Formula & Symmetry & Case & Functional & Remark & Result \\
\hline
sodium orthotantalate (Na₃TaO₄) & Pmn2₁ & He interstitial (Heᵢ) & DFT (r2SCAN) & in a cell of 16 atoms & binding energy of an extra helium atom to the host lattice -0.26 eV; ΔV on adding one He atom 3.4 Å^3 \\
TaCaN₂ & Pnma & He interstitial (Heᵢ) & DFT (r2SCAN) & - & binding energy of an extra helium atom to the host lattice -1.91 eV; ΔV on adding one He atom 5.6 Å^3; change in the cell's net magnetic moment due to a single helium interstitial 0.00 μB \\
Nb₃LuO₆ & R-3 & He interstitial (Heᵢ) & DFT (r2SCAN) & in a cell of 20 atoms & binding energy of an extra helium atom to the host lattice -0.01 eV; ΔV on adding one He atom 0.2 Å^3 \\
Al₈Ni₇Ca & R3m & He interstitial (Heᵢ) & DFT (r2SCAN) & in a cell of 48 atoms & binding energy of an extra helium atom to the host lattice -0.66 eV; ΔV on adding one He atom 2.4 Å^3 \\